DFT results

| Formula | System | Theory | Remark | log10 of the first-order rate constant for reaction of the adsorbed species, in s⁻¹, at 250 °C |
|---|---|---|---|---|
| dried amorphous SiO2, with strained, exposed Si and 1.4 free OH per nm² | reaction HfCl4 → HfCl3* + Cl* at a full inhibitor layer of aniline (bound by aniline → C6H6N* + H*; 1.4 per nm²), 1.45 nm² cell, gas at 10 Pa | transition-state theory on optB88-vdW//r2SCAN+rVV10 | not checked against measurements; an unconfirmed saddle; one patch of a glass that a learned potential made; the slab has a lower form; with estimated vibrations | 1.3 |